{"compound": "Sr₄Ta₃VO₁₂", "space_group": "No. 128", "system": "(100) surface plane", "method": "r2SCAN", "surface energy [J/m2]": 1.15}
{"compound": "CoCrB2O6", "space_group": "C2/c", "system": "(001) surface", "method": "r²SCAN+U", "surface energy [J/m2]": 1.05}
{"compound": "FeCo₄Ni₂CuB₄", "space_group": "No. 6", "system": "(111̄) surface plane", "method": "r2SCAN", "surface energy [J/m2]": 2.53}
{"compound": "half-Heusler ZrRuTe", "system": "(111) surface plane", "method": "r²SCAN+rVV10", "remark": "may be polar", "surface energy [J/m2]": 1.82}
{"compound": "triclinic Dy₂Si₂O₇", "system": "(001) surface plane", "method": "r2SCAN", "surface energy [J/m2]": 0.97}
{"compound": "TaReB", "space_group": "No. 46", "system": "(100) surface plane", "method": "r2SCAN", "surface energy [J/m2]": 2.88}
{"compound": "Li₄RuGa₂", "space_group": "No. 166", "system": "(0001) surface plane", "method": "r2SCAN", "surface energy [J/m2]": 0.51}
{"compound": "Ca₃LaHfTaO₉", "space_group": "No. 14", "system": "(112̄) surface plane", "method": "r2SCAN", "surface energy [J/m2]": 1.28}
{"compound": "LiGa₆Si", "space_group": "No. 64", "system": "(021) surface plane", "method": "r²SCAN+rVV10", "surface energy [J/m2]": 1.03}
{"compound": "Ag₂InGaTe₃Se", "space_group": "No. 1", "system": "(11̄1) surface plane", "method": "r2SCAN", "surface energy [J/m2]": 0.28}
{"compound": "Ta3NbO6", "space_group": "P-1", "system": "(010) surface", "method": "r2SCAN", "surface energy [J/m2]": 1.02}
{"compound": "CaIrSi₂P", "space_group": "No. 107", "system": "(110) surface plane", "method": "PBEsol", "surface energy [J/m2]": 1.41}
{"compound": "Y₂Cu₃Zn₈Al₆", "space_group": "No. 166", "system": "(101̄1) surface plane", "method": "r2SCAN", "surface energy [J/m2]": 1.22}
{"compound": "Cs₂Au₂Cd", "space_group": "No. 71", "system": "(011) surface plane", "method": "r²SCAN+rVV10", "surface energy [J/m2]": 0.28}
{"compound": "hexagonal BaTiO₃", "space_group": "No. 194", "system": "(101̄4) surface plane", "method": "r2SCAN", "surface energy [J/m2]": 1.16}
{"compound": "NaCaTi₂W₂Co₄GeAs₅", "space_group": "No. 6", "system": "(001) surface plane, spin-paired calculation", "method": "r2SCAN", "remark": "may be polar", "surface energy [J/m2]": 0.95}